Computed values

compound, space group, functional, lattice constant a [Å], lattice constant b [Å], lattice constant c [Å]
YNiAl2, Cmcm, B3LYP, 4.025, 10.486, 6.873